According to r2SCAN+rVV10, PrMg2(111)/PtSi(100) has an interfacial work of separation of 3.19 J/m2, a shortest interatomic distance across the interface of 2.63 Å and a work function of PrMg2 minus that of PtSi of -1.87 eV.